[DFT (PBEsol)] MoPd2 (Immm, #71), on the lattice of TiPd2: density of states N(E) averaged over approximately E_F ± 0.2 eV = 0.661 states/eV per atom, average band velocity magnitude at E_F = 3.996 10⁵ m/s, free-carrier plasma energy averaged over all directions = 4.790 eV, direction-averaged resistivity scaling figure of merit (ρ_0λ) = 10.38 10⁻¹⁶ Ω m²
[PET-OMat-S (machine-learned potential)] La6AsP3Se2 (C2, #5), +1.6% biaxial strain in the (100) plane: cell volume per atom = 28.7 Å3/atom
[r2SCAN meta-GGA] Ti2AlC MAX phase: ρ(300 K) = 11.2 uOhm cm; vs measured: resistivity 36 μΩ cm (211 MAX phase, 300 K)
[PET-OMat-S (machine-learned potential)] SrBaTi2N4 (P4mm): cell volume per atom = 15.6 Å3/atom
[HSE06 hybrid DFT] Ag2YGaSe4 (I-4, #82) (remark: without LO-TO splitting): top zone-centre optical mode = 236 cm-1
[vdW-DF-cx] Ba2ZrGeO6 (Fm-3m, #225): cell volume per atom = 13.3 Å3/atom
[DFT-LDA] Na2PdH6 (Fm-3m, #225): calculated E_gap = 2.68 eV
[PET-OMat-S (machine-learned potential)] TaNbRh2In (Cmcm, #63): v_t (polycrystal) = 1.807 km s⁻¹, elastic-constant Debye temperature T_D = 235.1 K